{"formula": "Ga3P2As", "sg": "P3m1", "case": "Sn atom occupying a Ga lattice site (next to 4 P), 1-in-12 replacement", "xc": "GGA-PBE", "computed largest Eg near the Fermi energy [eV]": 0.551, "computed E_LUMO − E_HOMO [eV]": 0.000}
{"formula": "HfSTe", "sg": "P3m1", "case": "2D sheet, 2-layer", "xc": "PBE+D3(BJ)", "cleavage energy [J/m^2]": 0.45}
{"formula": "Mg4Sn2SiGeN8", "sg": "P1", "xc": "GGA-PBEsol", "Mg2SnSiN4–Mg2SnGeN4 mixing energy (Pc endmembers as reference) [meV/atom]": 0.812}
{"formula": "cubic barium zirconate", "case": "neutral Ba vacancy, 40-site supercell", "xc": "r²SCAN", "average nearest-neighbor outward relaxation at the defect site [Å]": 0.116, "largest host-atom relaxation distance [Å]": 0.116}
{"formula": "(010) SrSnS3 surface", "sg": "Pnma", "case": "t_film = 5.8 Å", "xc": "GGA-PBEsol", "surface energy σ [J/m^2]": 0.55}
{"formula": "AuCuSn2", "sg": "P-3m1", "xc": "GGA-PBEsol", "remark": "doubtful: it includes the strain energy of another functional's geometry", "formation energy per atom [eV/atom]": -0.15}
{"formula": "ZrNiSi2", "sg": "Pmn21", "case": "(100) surface, 3.8 Å film", "xc": "DFT-LDA", "remark": "doubtful: it includes the strain energy of another functional's geometry", "surface energy σ [J/m^2]": 1.85}
{"formula": "SnGeC2", "case": "neutral Ge vacancy in a sheet, 32-atom cell, from the pure elements", "xc": "MACE-MPA-0 (machine-learned potential)", "formation energy E_f [eV]": 5.60}